Formula; Space group; System; Theory; Result
AgCrSSe; R3m; +1% uniaxial strain along [0001]; GGA-PBEsol; strain averaged over the two transverse directions -0.445 %
Nb₂MoN₃; Immm; -; GGA-PBE; "mass density 8.456 g/cm3; mean nearest-neighbour (NN) spacing 2.183 Å; cell parameter a 3.107 Å; unit-cell edge length b 4.396 Å; cell length c 9.312 Å; average nearest-neighbor distance at the 6-coordinate Mo site 2.199 Å"